r2SCAN+rVV10//rev-vdW-DF2 gives the reaction Ru(EtCp)2* + H* → Ru(EtCp)* + EtCpH* on Ru(0001) (EtCpH: 1-ethylcyclopentadiene) (remark: the same calculation in rev-vdW-DF2 missed its lab check; the path may rise further; only an estimate, as no saddle converged) an activation barrier with respect to the separately adsorbed reactants of 1.54 eV. optB88-vdW//rev-vdW-DF2 gives CH3C(CH)O* + O* -> CH3C(C)O* + OH* on Mo (110) (remark: the same calculation in rev-vdW-DF2 missed its lab check) an activation barrier with respect to the separately adsorbed reactants of 1.32 eV.